Bi3Sb2Se (space group P-3m1) by DFT (LDA) → minimum optical phonon frequency ω_min at the Γ point (imaginary modes negative) 42.63 1/cm
HfZr3O (space group Pm-3m) by sX-LDA → density of states within about 0.2 eV of the Fermi energy 0.641 states/eV per atom